Within rev-vdW-DF2, CH3C(CH2)OH* → CH3C(CH)OH* + H* on Rh(211) is found to have a TS C···H distance (bond cleavage) of 1.63 Å, a magnitude of the TS imaginary frequency with the slab atoms held fixed of 788 cm^-1, a net QTAIM charge on the adsorbate in the transition state of -0.05 e and a ZPE correction to E_a,fwd of -0.16 eV.
Within r2SCAN meta-GGA, the point defect Fe_Ga in InGaZnO4 [P2/m] (with its cations ordered, net spin 4 μB at charge +1 and 5 μB at charge 0) (remark: such values missed their lab check) is found to have an effective mode energy in charge state +1, one-dimensional +1/0 configuration coordinate of 42 meV, a Franck–Condon relaxation energy in charge state 0 after a vertical transition from charge state +1 of 0.99 eV, a mean number of phonons emitted (Huang–Rhys factor) on relaxing in charge state 0 from the charge +1 geometry of 21 and an effective mode energy in charge state 0, one-dimensional +1/0 configuration coordinate of 42 meV.
Within r2SCAN meta-GGA, a Zn atom (bonded to 4 O; to 5 O without the defect; 2.69 Å from the defect) at interstitial H (charge +1; as a hydroxyl; nearest metals Ga at 2.5 Å, Zn at 2.5 Å, Zn at 2.6 Å, Zn at 2.7 Å and In at 2.8 Å) in amorphous In-Ga-Zn oxide (In:Ga:Zn = 1:1:4) (remark: such values missed their lab check; a learned potential made the glass) is found to have a zinc-67 quadrupolar coupling C_Q of 16.5 MHz and an EFG asymmetry parameter η of 0.71.
Ti randomly substituted for Si in TiSi [Pnma] (3.1 per 100 lattice sites, or 6% of the Si sites) was studied in r2SCAN on PBEsol geometries (remark: run without spin, though such a defect may be magnetic), where its rough proportion of the projected density of states (PDOS) at the Fermi energy due to titanium equals 96 % and its rough proportion of the projected density of states (PDOS) at the Fermi energy due to silicon equals 4 %.
Within r2SCAN meta-GGA, InP (F-43m) with Be on 3.7% of the In sites (7.3×10²⁰ cm⁻³) (periodic array of neutral dopants, at the undoped r2SCAN+rVV10 lattice, no spin-orbit coupling) (remark: not checked against measurements) is found to have a valence band maximum relative to the Fermi level of 0.186 eV and a conduction band edge energy measured from the Fermi level of 1.282 eV.
The point defect N_Al in AlN (net spin 1 μB at charge +3 and 0 μB at charge +2, in a metastable form at charge +2) was studied in HISS (remark: such barriers missed their lab check, and real ones can be far lower), where its height of the crossing point above the initial-state minimum in the configuration coordinate diagram, hole capture at q = +2 equals 0.00 eV and its Marcus hole-capture barrier, q = +2 equals 0.00 eV.
Within harmonic transition-state theory on RPBE//rev-vdW-DF2, the reaction cyclo[C(CHCH3)CHCHCHCH]* → cyclo[C(CHCH2)CHCHCHCH]* + H* on Mo(110) is found to have a log10 k_f(200 °C) in s⁻¹ of 10.0, a log10 k_f(300 °C) in s⁻¹ of 10.5, a log10 k_f(400 °C) in s⁻¹ of 10.9, a lg(k_rev/s⁻¹) at 300 °C, site-normalised, unit coverages of 4.3 and a log10 of the reactive sticking probability at 300 °C of 0.0.
Within r2SCAN ΔSCF on r2SCAN+rVV10 geometries, an O atom (in C4MoO4; bonded to C; O-C 1.17 Å; one of 2 alike) of reacted Mo(CO)6 (split into C4MoO4 (on Ir) and 2 × CO (on Ir)) on clean Ir(111) surface (coverage 0.98 per nm²) (remark: not checked against measurements; other products may be lower) is found to have an O 1s XPS chemical shift (work function of the adsorbate-free surface added) from O bound to C in gas-phase molybdenum hexacarbonyl of -3.36 eV, an initial-state part of the O 1s shift (relative to O bonded to C in gaseous hexacarbonylmolybdenum, after adding the adsorbate-free surface's work function) of -0.74 eV and a final-state (screening) part of the O 1s shift (relative to O bonded to C in gaseous hexacarbonylmolybdenum, after adding the adsorbate-free surface's work function) of -2.62 eV.
CHNH on the (10-11) surface of ruthenium was studied in optB88-vdW//rev-vdW-DF2 (remark: the same calculation in rev-vdW-DF2 missed its lab check), where its ΔE_f (vs. CH4(g), NH3(g), H2(g)) equals 0.15 eV.
Within r2SCAN meta-GGA, an O vacancy near the interface of Si4O5N2 on Si(001) (0.3 Å into the amorphous Si4O5N2 from interface 1, total charge 0, reaction: Si-Si + H2O → Si-OH + H-Si) (remark: one path at one site in one model; an end point may not be fully relaxed; the path dips below its start; not checked against measurements) is found to have a formation energy of the initial state from the neutral site and gas-phase H2O of 1.07 eV.
An ordered monolayer of the alcohol C12H26O (R-OH → RO* + H*, R = dodecyl, H* on a surface anion) on bare m-ZrO2(-111) surface (4.51 molecules per nm², 2 per cell) was studied in r2SCAN+rVV10 on rev-vdW-DF2 geometries (remark: not checked against measurements; protons moved, so the layer isn't quite the equation's product), where its reaction energy per molecule relative to the uncoated surface and gas-phase molecules (negative = favorable) equals -2.36 eV.
Within RPBE, Pt2Mo-type VNi2 [Immm] (remark: not checked against measurements) is found to have a Sharvin conductance per unit area through the (111) plane of 1.28 ×10¹⁵ S/m² and an orientation-averaged ballistic conductance per unit area of 1.07 ×10¹⁵ S/m².
Within r2SCAN meta-GGA, Pca2_1 ZrO2:(La,Y) with 3.12% La and 3.12% Y on the cation sublattice and 1.56% charge-compensating V_O on the O sublattice (stress-free, one quasi-random Zr30LaYO63 cell) (remark: not checked against measurements) is found to have a unit-cell dimension a of 5.303 Å, a lattice constant b of 5.089 Å and a c of 5.131 Å.
cubic SiC (3C, F-43m) with 6.25% of the carbon atoms replaced by indium (3.0×10²¹ cm⁻³) (periodic array of neutral dopants, at the undoped r2SCAN lattice, no spin-orbit coupling) was studied in TASK on r2SCAN geometries (remark: not checked against measurements; the valence band edge is ill-defined), where its computed mean energy of the second-lowest impurity band in the gap (above the valence band edge) equals 1.63 eV, its computed bottom of the second-lowest impurity band in the gap (above the valence band edge) equals 1.17 eV, its computed top of the second-lowest impurity band in the gap (above the valence band edge) equals 2.07 eV, its filling of the second-lowest impurity band in the gap equals 77 %, its share on In of the second-lowest impurity band in the gap equals 32 % and its share on In's neighbors of the second-lowest impurity band in the gap equals 24 %.
H in place of one Si atom in the top plane of the Si-terminated CoSi2(111) surface (H sits at the side of the vacancy, whose formation is included) was studied in RPBE on rescaled rev-vdW-DF2 geometries (remark: the same calculation in rev-vdW-DF2 missed its lab check on pure metals; the thin clean slab is slightly more stable with its upper planes slid; metastable, as the impurity lies lower away from the site), where its substitution energy (H taken from gaseous ½ H2, Si returned to solid Si) equals 1.35 eV and its segregation energy ΔE_seg referenced to a like site 6.1 Å beneath the surface (negative values favour this site) equals -0.75 eV.
Within PBE0-D3(BJ), gaseous La(tBu)Cl2 is found to have a La-L bond length (L bound through C) of 2.388 Å, a La-L bond length (L bound through Cl) of 2.607 Å, an intrinsic atomic orbital (IAO) charge of the central La atom of 1.08 e and a QTAIM atomic charge q(La) at the central atom of 1.95 e.
Within r2SCAN + T-matrix and Boltzmann transport, the point defect W_B in cubic BAs [F-43m] (charge -1, W relaxed off the site, like an interstitial beside a vacancy, no free-carrier scattering, 1e20 defects/cm³) (remark: this method missed its lab check on dopants that give free carriers; rough, as its electronic state depends on the k-points) is found to have a phonon thermal conductivity at 300 K with the defect's mass mismatch but unchanged force constants of 120 W/mK and a lattice thermal conductivity at 300 K with defect scattering from force-constant changes only of 77.2 W/mK.
Within r2SCAN+rVV10, polar Pca2₁ Hf0.5Zr0.5O2 containing Zn on 3.12% of cation sites together with compensating O-site vacancies on 1.56% of O sites (stress-free, one quasi-random Zr16Hf15ZnO63 cell) (remark: not checked against measurements) is found to have a Hill-averaged bulk modulus of 211 GPa and a polycrystalline shear modulus in the Hill approximation of 106 GPa.
the O-site F dopant in amorphous InGaZnO (In/Ga/Zn = 5/1/3) (at an O site originally bonded to Zn at 2.06 Å, In at 2.09 Å, In at 2.12 Å, In at 2.46 Å, Fermi level at the conduction band minimum, against ½F2 and ½O2) was studied in DD-PBE0 (remark: a learned potential made the glass; not checked against measurements; one site in one model), where its energy required to form the defect in charge state +1 equals -1.13 eV and its energy required to form the defect in charge state -1 equals 0.09 eV.
Within HSE06 hybrid DFT, Al on Ga's site in wurtzite GaN [P63mc] (neutral) is found to have a minimum principal value of the onsite force-constant tensor Φ_ii of the aluminum atom of 20.2 eV/Å², a middle eigenvalue of the on-site force-constant matrix of Al of 21.5 eV/Å² and a maximum principal value of the onsite force-constant tensor Φ_ii of the aluminum atom of 21.5 eV/Å².
Within LAK on r2SCAN geometries, an O atom (bonded to 2 In, 1 Ga and 1 Zn; 3.73 Å from the defect) at interstitial H (charge -1; as H on metal; nearest metals In at 1.8 Å, In at 2.0 Å, Ga at 2.1 Å, In at 2.6 Å and In at 3.5 Å) in a-InGaZnO (In:Ga:Zn = 4:2:3) (remark: such values missed their lab check; a learned potential made the glass; usually not the lowest form at this charge) is found to have a ¹⁷O quadrupolar coupling constant C_Q of 2.48 MHz.
Within HSE06-D3(BJ)//r2SCAN+rVV10, the ligand transfer O* + CF4 → O-CF3* + F*, which hands F to a top Mo atom (originally bonded to 6 O) on bare alpha-MoO3(010) (1.29 nm² cell) (remark: not checked against measurements; the slab may be too thin) is found to have an E_ads before reaction (negative = bound) of -0.11 eV and an E(product) − E(separated reactants) of 0.71 eV.
the gas-phase dissociation NiCl2(NMe3) → NiCl(NMe3) + Cl was studied in ωB97M-V//ωB97X-D3(BJ) (remark: not checked against measurements; an electronic state is unsure), where its BDE at 0 K equals 3.37 eV.
Within LAK + a wind-force scattering model, a single Al self-diffusion hop by the vacancy mechanism in AuAl [P2_1/m] (2.99 Å jump with fractional vector 0.16, -0.5, 0.36, from the 2e Al site whose nearest neighbor is Au at 2.61 Å to an equivalent one, cell with β = 92°) (remark: the same calculation in r2SCAN missed its lab check) is found to have a K (= Z*_w·ρ, j ∥ jump direction, negative along the electron flow) of -91 micro-ohm cm.
Within r2SCAN meta-GGA, an O atom (bonded to 1 In, 1 Ga and 1 Zn; 3.29 Å from the defect) at interstitial H (charge +1; as a hydroxyl; nearest metals Zn at 2.4 Å, Ga at 2.4 Å, In at 2.7 Å, Zn at 3.1 Å and In at 3.1 Å) in amorphous In-Ga-Zn oxide (In:Ga:Zn = 1:3:2) (remark: such values missed their lab check; a learned potential made the glass) is found to have a ¹⁷O quadrupolar coupling constant C_Q of 5.39 MHz and an EFG asymmetry parameter η of 0.34.
The reaction Si-C + NH3 → Si-NH2 + H-C of one molecule with one Si-C bond in H-free amorphous silicon oxycarbide with 9 at.% C (Si42C10O64 model) (at one 1.89 Å bond picked as typical, with the attacked Si bonded to 2 O and 2 C, and the leaving C to 4 Si at angles of 84°, 103° and 112° to the bond) was studied in r2SCAN+rVV10 (remark: this method missed its lab check on reaction energies; the glass is a bond-switching model; other bonds change too), where its reaction energy relative to the gas-phase molecule and the pristine glass (negative = exothermic) equals 0.87 eV.
C2H4 adsorbed on hydroxylated anatase TiO2(001), with 4.7 terminal OH per nm² (coverage 0.78 per nm², intact) was studied in HSE06-D3//r2SCAN+rVV10 (remark: not checked against measurements; the real surface's reconstruction is left out), where its energy of adsorption, negative when adsorption is favorable equals -0.43 eV.
SiF4 on the chlorinated monoclinic HfO2 (-111) surface (Cl: 2.3 terminal, 6.9 bridging per nm²) (coverage 0.76 per nm², intact) was studied in r2SCAN+rVV10 (remark: not checked against measurements), where its energy of adsorption, negative when adsorption is favorable equals -0.29 eV.
Within optB88-vdW//rev-vdW-DF2, Mo(NH3)Cl4* → Mo(NH3)Cl3* + Cl* on the Mo/N-terminated β-Mo2N(001) surface (remark: the same calculation in rev-vdW-DF2 missed its lab check) is found to have an activation energy (E_a) relative to the adsorbed reactant state of 0.39 eV.
Au/h-BN free-standing monolayer with a pentagon-heptagon grain boundary, tilt angle 21.8°, homoelemental N-N bonds (one Au atom) was studied in rev-vdW-DF2 on r2SCAN+rVV10 geometries (remark: not checked against measurements), where its penetration barrier from above, relative to the landing site equals 3.73 eV and its bottom-to-top penetration barrier (E_b) from the as-landed adsorbed state equals 3.82 eV.
Within PBEsol ΔSCF on r2SCAN+rVV10 geometries, a surface Si atom (bonded to 3 Si, and to C of the adsorbate; 1.5 Å below the adsorbate-free surface's top heavy atom) beside reacted InMe3 (split into C2H6FIn (with F from the slab, with no bond to the surface) and CH3 (on Si)) on Si(100)-(2×1), with one F on each dimer atom (coverage 0.85 per nm²) (remark: its lab check passed, but had no case like this; other products may be lower) is found to have a BE(Si 2p3/2) relative to E_vac of the surface prior to adsorption (single-line experimental calibration) of 105.79 eV and a Si 2p3/2 BE shift from the substrate signal of 0.15 eV.
a 5-layer stack of MoS2 in AbA BcB CaC BcB CbC stacking (sites lettered from the bottom, anions in capitals) was studied in HSE06 on r2SCAN+rVV10 geometries (remark: not checked against measurements), where its conduction band minimum at K relative to the top vacuum level equals -4.265 eV, its layer-projected weight of the conduction band minimum (CBM) on layer 1 from the bottom equals 100 %, its layer-projected weight of the conduction band minimum (CBM) on layer 2 from the bottom equals 0.00 %, its layer-projected weight of the conduction band minimum (CBM) on layer 3 from the bottom equals 0.00 %, its layer-projected weight of the conduction band minimum (CBM) on layer 4 from the bottom equals 0.00 % and its layer-projected weight of the conduction band minimum (CBM) on layer 5 from the bottom equals 0.00 %.